First-principles data

- HfTi2ZrO (P4/mmm): HSE06 (remark: doubtful: it includes the strain energy of another functional's geometry) ΔH_mix relative to Hf3ZrO (Pm-3m) and Ti3ZrO (Pm-3m) 14.25 meV atom⁻¹